Computed values

With one-shot HSE06 on r2SCAN+rVV10 orbitals and geometries, we obtain for an unsupported (110) nanosheet comprising 8 cationic layers of orthorhombic Pca21-ZrO2 (c as the polar axis, biaxial strain of +3%, no adsorbates) (remark: not checked against measurements; the k-mesh can miss a band edge) an IP (average of both sides) of 6.84 eV, an average electron affinity (EA) of the top and bottom surfaces of 1.50 eV and a calculated energy band gap (counting any surface states) of 5.3 eV.
With one-shot HSE06 on r2SCAN+rVV10 orbitals and geometries, we obtain for a free-standing (101) film of 7 cation layers cut from monoclinic (P21/c) Hf0.5Zr0.5O2 (Hf and Zr in alternate planes, bare) (remark: this method missed its lab check; the k-mesh can miss a band edge) an average bulk-referenced IP of the two surfaces of 7.02 eV.
With r2SCAN+rVV10, we obtain for an m-HfO2 (011) slab in vacuum (P21/c, 8 cation layers) (surface loading of 1 HF for every 37 Å² of each face) (remark: not checked against measurements; sensitive to the arrangement of H; the k-mesh can miss a band edge) an IP (average of both sides) of 7.64 eV, an average electron affinity (EA) of the top and bottom surfaces of 2.95 eV and a calculated energy band gap (counting any surface states) of 4.7 eV.